{"formula": "L12 ScPd3", "sg": "Pm-3m", "xc": "DFT-LDA", "remark": "without LO-TO splitting", "highest optical phonon frequency at Γ [cm⁻¹]": 223}
{"formula": "WRuGe2", "sg": "Fm-3m", "xc": "DFT (PBE)", "density of electronic states g(E) within roughly 0.2 eV on either side of the Fermi level [states/eV per atom]": 1.111, "mean Fermi speed [10⁵ m/s]": 3.560, "direction-averaged Drude plasma frequency [eV]": 6.153, "direction-averaged ρλ [10⁻¹⁶ Ω m²]": 6.281}
{"formula": "AlB2-type magnesium diboride", "xc": "vdW-DF-cx", "density of electronic states g(E) within roughly 0.2 eV on either side of the Fermi level [states/eV per atom]": 0.237, "mean Fermi speed [10⁵ m/s]": 8.283}
{"formula": "ordered Ta0.75Nb0.25C", "sg": "I4/mmm", "xc": "rev-vdW-DF2", "average volume per atom [Å3/atom]": 11.2}